Computed values

Task: estimate the PBEsol result for Au$_{4}$GeBi$_{2}$(010) in P2$_{1}$/m (d$_{slab}$ = 9.2 Å).
Answer: E$_{surf}$ 0.70 J/m2

Task: estimate the MACE-MPA-0 (machine-learned potential) result for InScO(10-11) in R-3m (d$_{slab}$ = 5.9 Å).
Answer: E$_{surf}$ 0.60 J/m2

Q: What does PBEsol give for Al$_{3}$CuNi$_{2}$(110) in P4/mmm (d$_{slab}$ = 4.1 Å)?
A: The E$_{surf}$ is 1.64 J/m2.

Task: estimate the MS-B86bl result for AgGeSiP$_{3}$(010) in Cm (d$_{slab}$ = 7.5 Å) (remark: doubtful: it includes the strain energy of another functional's geometry).
Answer: E$_{surf}$ 0.52 J/m2

Task: estimate the HSE06 result for the (110) surface of YHOSe in P21/m (12.5 Å film).
Answer: E$_{surf}$ 0.90 J/m2

Task: estimate the r²SCAN result for the (110) surface of RbSnCl2I in P-1 (13.8 Å film).
Answer: E$_{surf}$ 0.10 J/m2

Task: estimate the PBEsol result for SnPbSe$_{2}$(11-20) in R-3m (d$_{slab}$ = 4.3 Å).
Answer: E$_{surf}$ 0.25 J/m2

Task: estimate the PBEsol result for PdSr$_{3}$Ba$_{2}$(100) in Immm (d$_{slab}$ = 4.4 Å).
Answer: E$_{surf}$ 0.51 J/m2

Task: estimate the MACE-MPA-0 (machine-learned potential) result for Bi$_{2}$Ag$_{2}$Sr(100) in P4/nmm (d$_{slab}$ = 4.7 Å).
Answer: E$_{surf}$ 0.41 J/m2

Task: estimate the MACE-MPA-0 (machine-learned potential) result for the (11-20) surface of Ti4Co3Pd in R-3m (10.6 Å film).
Answer: E$_{surf}$ 1.65 J/m2

Task: estimate the r²SCAN result for the (11-20) surface of Ir3Co in P-6m2 (4.0 Å film) (remark: doubtful).
Answer: E$_{surf}$ 2.89 J/m2

Task: estimate the r²SCAN result for Al$_{3}$Ga$_{3}$Y$_{2}$(10-11) in R-3m (d$_{slab}$ = 10.4 Å).
Answer: E$_{surf}$ 1.03 J/m2

Q: What does EAM (force field) give for the (110) surface of FeCo2Pt5Ni2 in P4/mmm (7.6 Å film)?
A: The E$_{surf}$ is 2.55 J/m2.

Task: estimate the LDA result for In$_{7}$Pd$_{2}$Sc(100) in I4/mmm (d$_{slab}$ = 9.0 Å) (remark: doubtful: it includes the strain energy of another functional's geometry).
Answer: E$_{surf}$ 1.07 J/m2

Task: estimate the SCAN+rVV10 result for MoNaF$_{6}$(001) in Fm-3m (d$_{slab}$ = 4.2 Å) (remark: doubtful: it includes the strain energy of another functional's geometry).
Answer: E$_{surf}$ 0.09 J/m2

Task: estimate the r²SCAN result for CoFe$_{3}$Mn(100) in Imm2 (d$_{slab}$ = 4.8 Å) (remark: doubtful: it includes the strain energy of another functional's geometry).
Answer: E$_{surf}$ 1.71 J/m2